Computed values

crystal	symmetry	system	theory	remark	result
cubic Ir-Al compound IrAl	Pm-3m	bound H–vacancy pair, with the vacancy on the Ir site,, H neighboring 1 Ir and 4 Al, vacancy creation included, reference states: H2(g) for added H, elemental iridium for removed Ir	r2SCAN+rVV10 on rescaled r2SCAN geometries	not checked against measurements; the real crystal is probably full of vacancies, unlike this ideal one	E_sol (no ZPE) 1.43 eV; solution energy including r2SCAN zero-point energy 1.51 eV
hexagonal zirconium boride ZrB2	P6/mmm	Ru_B center, chemical potentials bounded by the elemental phases or spontaneous vacancy formation, competing compounds not considered	RPBE on r2SCAN geometries	not checked against measurements; may not be converged with the cell's size	E_sol(Ru), Zr-rich, μ_Ru = E_bulk(Ru) 4.07 eV; E_sol(Ru), B-rich, μ_Ru = E_bulk(Ru) 5.56 eV
tungsten mononitride (WN)	Pm-3m, no. 221	Au on the N site	optB86b-vdW on r2SCAN geometries	not checked against measurements	solution energy of Au relative to bulk Au and N2 5.45 eV
Al3Sc	Pm-3m	In on Sc's site, rich limits set by the pure elements or spontaneous vacancies, ignoring other compounds	r2SCAN	not checked against measurements	E_sol(In), Al-rich, μ_In = E_bulk(In) 1.72 eV; E_sol(In), Sc-rich, μ_In = E_bulk(In) 3.69 eV